Calculated properties

r²SCAN with independent particles and HSE06's gap, at 589 nm gives CsBrF (I4/mmm) (gap: HSE06, wavelength: 589, thickness: 500) a birefringence Δn at 589 nm for a photon energy below the direct gap of 0.659.
r²SCAN with independent particles and HSE06's gap, at 589 nm predicts that Ruddlesden-Popper strontium orthotitanate has a birefringence Δn at 589 nm for a photon energy below the direct gap of 0.032 and a refractive index at 589 nm (for photon energies below the direct gap) of 2.11.